reaction Rh(hfac)(CO)2* → Rh(CF3C(O)CC(CF3)O)(CO)2* + H* on Rh(211) precovered with 10.1 H per nm², 1.78 nm² cell, hfac: hexafluoroacetylacetonate
functional: RPBE//rev-vdW-DF2
remark: the barrier may be far too high, as the path may not begin at the reactant's lowest pose; it binds differently on the clean surface
ΔETS relative to the clean surface (gas-phase reference for both): 1.05 eV

reaction Mo(CH2CHCH2)Cp(CO)2* → Mo(CH2CHCH2)(CO)2* + (Cp)* on Mo(321) precovered with 10.8 H per nm², slab area 1.67 × 10⁻¹⁴ cm² per cell
functional: optB88-vdW//rev-vdW-DF2
remark: the same calculation in rev-vdW-DF2 missed its lab check on clean surfaces' barriers; the barrier may be too high, as the path starts above the reactants' lowest state; the clean surface was searched harder than the layer
ΔETS relative to the clean surface (gas-phase reference for both): 2.62 eV

the reaction CH3CH2OH* → CH3CH2O* + H* on Ru(0001) precovered with 1.3 dmbd per nm², 1.59 nm² cell, dmbd: 2,3-dimethylbutadiene
functional: r²SCAN+rVV10//rev-vdW-DF2
remark: the same calculation in rev-vdW-DF2 missed its lab check on clean surfaces' barriers; the clean surface's cell may differ in width
ΔETS relative to the clean surface (gas-phase reference for both): 0.07 eV

elementary step *SiH3CH3 → *SiH2CH3 + *H on Si-terminated C54-TiSi2(111) in the presence of 3.7 preadsorbed N(CH3)2 per nm², slab area 1.36 × 10⁻¹⁴ cm² per cell
functional: r²SCAN+rVV10//rev-vdW-DF2
remark: the same calculation in rev-vdW-DF2 missed its lab check on clean surfaces' barriers; the barrier may be too high, as the path starts above the reactants' lowest state; the layer rearranges into a higher form than its reference, and a lower one may exist; it binds differently on the clean surface; the clean surface's value is doubtful
ΔETS relative to the clean surface (gas-phase reference for both): 0.89 eV

dissociation of adsorbed H2O into adsorbed OH and H on O-covered, Si-terminated tetragonal WSi2(112) (14.5 O nm⁻²), slab area 1.24 × 10⁻¹⁴ cm² per cell
functional: rev-vdW-DF2
remark: this method missed its lab check on clean surfaces' barriers; the layer has a lower arrangement that the search missed; the surface itself rearranges; the layer rearranges into a higher form than its reference, and a lower one may exist; may include a further rebuilding of the surface; only an estimate, as no saddle converged
ΔETS relative to the clean surface (gas-phase reference for both): 0.20 eV

reaction Ir(C2H4)2(acac)* → Ir(CH3C(O)CC(CH3)O)(C2H4)2* + H* on Ir(211) precovered with 4.4 Al per nm², 1.82 nm² cell, acac: acetylacetonate
functional: RPBE//rev-vdW-DF2
remark: the barrier may be far too high, as the path may not begin at the reactant's lowest pose; the clean surface's value is doubtful
ΔETS relative to the clean surface (gas-phase reference for both): -0.88 eV